binary-encounter-Bethe (BEB) theory on Hartree-Fock orbitals with an ωB97M-V threshold gives gaseous ZrCp (name: (cyclopentadienyl)zirconium) (remark: not checked against measurements; a ground state's spin is unsure) a total EI cross section (8 eV) of 2.76 Å², a total EI cross section (10 eV) of 4.60 Å², a total EI cross section (12 eV) of 6.45 Å², a total EI cross section (15 eV) of 8.60 Å² and a total EI cross section (20 eV) of 11.9 Å².